formula	space group	system	theory	remark	result	observed
rammelsbergite (nickel diarsenide)	Pnnm	substitutional Co impurity at the Ni site, 1 in 8	r²SCAN	-	lattice constant b 5.772 Å; average distance from the impurity site to the 6 nearest atoms 2.339 Å; ΔV_atom/V_atom -0.564 %	-
luzonite-type In0.25Ga0.75As	-	-	GGA-PBEsol	doubtful: the gap is so narrow that the bands may be inverted	hole conductivity effective mass (directional harmonic mean) 0.046 mₑ	-
monoclinic La5O9Y	Cm	neutral vacancy on the O sublattice (site 9 of 9), 30-atom cell, from the pure elements	GGA-PBEsol	-	energy of formation 6.48 eV	-
cubic ordered Mo0.5W0.5Co2	F-43m	neutral Mo on the Co site, 24-atom cell	GGA-PBEsol	doubtful	total spin magnetic moment of the cell 0.001 μ_B; largest single-site spin moment (m_max) 0.000 μ_B; degree of spin polarisation around EF -9.35 %	-
orthorhombic tridymite (silica)	C2221	(110) facet, 8.7 Å film	HSE06@PBE	-	conduction band minimum below the vacuum level 2.60 eV	SiO2 (amorphous): electron affinity 0.9 eV (298 K)
InGaS2	P63mc	sheet, 2 layers	PBE+D3(BJ)	doubtful	conduction band minimum below the vacuum level 4.90 eV	-
orthorhombic GeO8PbSiSn	Pmmm	-	HSE	-	computed energy gap 1.75 eV	-
monoclinic ordered AlAs0.2Sb0.8	Cm	-	GGA-PBEsol	-	computed energy gap 0.98 eV	-
orthorhombic ordered Ge0.25Si0.75	Pmma	substitutional P impurity at the Ge site, 25% P	LDA	-	computed largest energy gap near the Fermi level 0.377 eV; computed E_LUMO − E_HOMO 0.000 eV	-
trigonal CdHgS3Zn(11-20) slab	P3m1	8.2 Å film	LDA	-	VBM depth below vacuum 6.01 eV	-
ScInN2	R-3m	(10-10) surface, 3.7 Å film	PET-OMAD-S (machine-learned potential)	-	γ_surf 1.72 J m-2	-
1H-AlCaSi(11-20) slab	-	12.6 Å film	GGA-PBEsol	-	DOS near EF (about ±0.2 eV) 0.412 states/eV per atom	-
trigonal S7SeSn3Ti	P3m1	substitutional In impurity at the Sn site (site 3 of 3), 1 in 9	PBE+D3(BJ)	-	computed E_LUMO − E_HOMO 0.000 eV	-
trigonal C3Hf2Zr(10-10) slab	P-3m1	11.4 Å film	PW91	doubtful: it includes the strain energy of another functional's geometry	γ_surf 3.82 J m-2	-
Ru2GaP	P21	-	GGA-PBE	doubtful	Voigt–Reuss–Hill shear modulus 82.14 GPa; Young's modulus (Voigt–Reuss–Hill average) 213.0 GPa; ν (Hill average) 0.296; polycrystalline longitudinal sound velocity 5.617 km s⁻¹; isotropic aggregate VS 3.022 km s⁻¹; Debye temperature derived from elastic moduli 417.0 K	-
monoclinic Cu5Ir(100) slab	C2/m	12.5 Å film	GGA-PBE	doubtful: it includes the strain energy of another functional's geometry	γ_surf 1.43 J m-2	-
beta-GaSe	P63/mmc	sheet, 2 layers	HSE06@PBE	-	conduction band minimum below the vacuum level 3.66 eV	GaSe (phase not stated): electron affinity 3.35 eV
monoclinic C2KLaO6(010) slab	Cm	5.2 Å film	GGA-PBEsol	-	γ_surf 0.33 J m-2	-
CoNiCu2Al6	P3m1	(11-20) surface, 8.1 Å film	GGA-PBEsol	-	work function Φ 4.69 eV	-
orthorhombic O8Sn3Ti	Cmmm	neutral vacancy on the Sn sublattice (site 2 of 2), 24-atom cell, from the pure elements	MACE-MPA-0 (machine-learned potential)	-	energy of formation 11.05 eV	-
cubic CdHg2Pr	Fm-3m	substitutional Al impurity at the Hg site, 12.5% Al	LDA (VWN)	not the ground state	DOS near EF (about ±0.4 eV) 2.219 states/eV per atom; degree of spin polarisation around EF 81.35 %; total spin magnetic moment of the cell 9.156 μ_B; largest single-site spin moment (m_max) 2.139 μ_B	-
trigonal CrFe4S8Ti3	P-3m1	-	GGA-PBE	doubtful: the cell and its end members may not have kept one structure	ΔH_mix relative to TiFeS2 (P-3m1) and CrFeS2 (P-3m1) 2.147 meV per atom	-
tetragonal Co2MoSi2V	P-4m2	-	PW91	-	computed energy gap 0.00 eV	-
ZrGeTe4	Cmc21	(110) surface, 11.6 Å film	GGA-PBE	-	γ_surf 0.50 J m-2	-